Simulation summary

r²SCAN+rVV10 gives Sr2NiIr [#160] a calculated band gap Eg of 0.00 eV.
HSE06 gives Mg8Te7S [#215] a calculated band gap Eg of 3.10 eV.
HSEsol predicts that RhTaO4 [#13] has a calculated band gap Eg of 2.94 eV.
r²SCAN+rVV10 gives CsKIn2Sb2Te2 [#2] a calculated band gap Eg of 0.82 eV.
r²SCAN+rVV10 predicts that Al3C [R-3m] has a calculated band gap Eg of 0.00 eV.
HSE06 predicts that Sr3GeO5 [#160] has a calculated band gap Eg of 5.23 eV.
r²SCAN+rVV10 gives Rb2SbH [#107] a calculated band gap Eg of 1.34 eV.
HSE06 predicts that La2Nb2O7Br2 [#84] has a calculated band gap Eg of 2.99 eV.